## Sc3VO6 (R-3), Hf substituting for V (site 2 of 2), 1 in 4
r2SCAN results
lattice constant a: 8.890 Å
lattice constant c: 10.24 Å
mean distance from the doped site to its 6 nearest neighbours: 2.072 Å
change in volume per atom: 1.897 %

## Hf2Ge (I4/mcm), Pt substituting for Ge, 1 in 8
r2SCAN results
density of states within about 0.4 eV of the Fermi level: 0.580 states/eV per atom

## orthorhombic Pd5Si (Cmcm), neutral missing palladium atom (v_Pd) (next to 12 Pd), calculated in a cell of 36 atoms
r2SCAN results
density of states within about 0.4 eV of the Fermi level: 0.639 states/eV per atom

## orthorhombic Ti3S (Cmcm), (110) surface, 9.4 Å thick
HSE12 results
density of states within about 0.2 eV of the Fermi level: 0.339 states/eV per atom